Computed values

At the r2SCAN level, B20 iron monogermanide shows an electronic DOS at the Fermi energy of 0.30 per eV per atom.
According to r2SCAN, full-Heusler Fe₂VSi has an electronic DOS at the Fermi energy of 0.36 per eV per atom.
According to r2SCAN, NiPd₃Au₄ (I4/mmm) has an electronic DOS at the Fermi energy of 0.56 per eV per atom.
According to r2SCAN, Ba₄YPd₃O₁₂ (R-3m) has an electronic DOS at the Fermi energy of 0.44 per eV per atom.